Simulation summary

- SrCaV2O6 (space group Pmc21): r²SCAN atomic volume 11.0 A^3/atom
- cubic PtSi$_2$ (space group Fm-3m), spin-unpolarized: r²SCAN formation energy per atom -0.43 eV per atom
- monoclinic MoFeCsO$_5$ (space group P2$_1$): HSE site magnetic moment (max.) 3.69 μB, spontaneous magnetization 0.00 T, E(lowest non-FM order) − E(FM) -236 meV per magnetic atom
- monoclinic Ti$_2$AlAgO$_6$ (space group C2/m): r²SCAN formation energy per atom -2.82 eV per atom
- rhombohedral SnAl$_2$ZnO$_6$ (space group R3): r2SCAN+rVV10 atomic volume 9.8 A^3/atom
- monoclinic NFO (space group C2/m): r2SCAN+U formation energy per atom -1.58 eV per atom; vs measured: NiFe2O4 (cubic, Fd-3m): formation enthalpy = -1077 kJ/mol
- Ca2ZrCrC2N2 (space group P63/mmc): r²SCAN crystal density 4.54 g/cc, formation energy ΔE$_{cp}$ relative to the most competing phases 53 meV/atom, atomization energy per atom 5.69 eV per atom, electronic density of states at the Fermi level N(E$_F$) 0.13 per eV per atom
- orthorhombic Be$_3$Th$_5$Si$_3$ (space group Amm2): r²SCAN compression modulus 91 GPa
- InRuO3 (space group P6322): r²SCAN atomic volume 12.0 A^3/atom
- hexagonal MoMg$_3$N$_4$ (space group P-62m): r²SCAN formation energy per atom -0.72 eV per atom
- Y2NiSnSe6 (space group Pbcn): r2SCAN+rVV10 crystal density 6.12 g/cc, formation energy ΔE$_{cp}$ relative to the most competing phases 53 meV/atom, atomization energy per atom 4.58 eV per atom
- rhombohedral CuAcO₂ (space group R3̄m, No. 166): r2SCAN+rVV10 atomic volume 19.6 A^3/atom
- orthorhombic SnOs$_2$B (space group Pmmn): r²SCAN formation energy per atom 0.09 eV per atom
- cubic YLi (space group Fd-3m): r²SCAN atomic volume 26.3 A^3/atom
- orthorhombic Mn$_5$W$_4$Ti (space group Cmmm): r²SCAN crystal density 11.36 g/cc, formation energy ΔE$_{cp}$ relative to the most competing phases 92 meV/atom, atomization energy per atom 5.22 eV per atom, electronic density of states at the Fermi level N(E$_F$) 0.68 per eV per atom
- orthorhombic TaHf$_2$MnN$_5$ (space group Cmc2$_1$): r²SCAN net magnetic moment μ 0.00 μB per atom
- monoclinic TcFe$_2$O$_5$ (space group C2/c): r2SCAN+U crystal density 5.79 g/cc, formation energy ΔE$_{cp}$ relative to the most competing phases 25 meV/atom
- In3Te4I (space group C2), light: sun, lifetime: 1, gap: G0W0, bands: semilocal: AMSET (on r2SCAN's bands) μ$_e$ in the photovoltaic cell 116.7 cm² V⁻¹ s⁻¹, hole mobility in the cell 31.6 cm² V⁻¹ s⁻¹
- MgHgO2 (space group R-3m): r²SCAN calculated VBM–CBM gap 2.40 eV
- cubic Mn$_3$CuNaSe$_4$ (space group P-43m): HSE calculated VBM–CBM gap 2.82 eV
- Ag2Zn3SiAs4 (space group I41/a): r2SCAN+rVV10 net magnetic moment μ 0.00 μB per atom
- rhombohedral B$_2$TeS$_2$ (space group R-3m): r2SCAN+rVV10 formation energy per atom -0.27 eV per atom
- monoclinic Sr$_3$O$_2$ (space group P2$_1$/c): r²SCAN (remark: the magnetic order is undecided) site magnetic moment (max.) 0.05 μB, spontaneous magnetization 0.01 T, modulus of the electron spin polarization P(E$_F$) 13 %
- L12 Pt$_3$Hf (space group Pm-3m): r²SCAN occupied Pt d-band center -4.46 eV
- monoclinic CuAgF$_4$ (space group P2$_1$): HSE mean AM spin splitting at the HSE06 level 0.051 eV
- BiOsO4 (space group Cmcm): r2SCAN linear response, Monte Carlo Néel point calculated by the linear-response method 595 K
- monoclinic Ga$_4$FeLiO$_8$ (space group P2/m): r2SCAN+U net magnetic moment μ 0.00 μB per atom
- tetragonal Pd$_7$CoAs$_2$ (space group I4/mmm): GGA-PBEsol formation energy per atom -0.21 eV per atom
- Rb2NiSe3 (space group P-1): r²SCAN atomic volume 29.9 A^3/atom
- triclinic La$_2$SiO$_4$ (space group P1): r²SCAN crystal density 5.11 g/cc, formation energy ΔE$_{cp}$ relative to the most competing phases 88 meV/atom, atomization energy per atom 6.72 eV per atom
- orthorhombic Nb$_2$RuO$_5$ (space group Imm2): r²SCAN net magnetic moment μ 0.00 μB per atom
- (211)-oriented cubic nickel monosulfide surface (space group Fm-3m): r²SCAN surface energy 0.98 J/m^2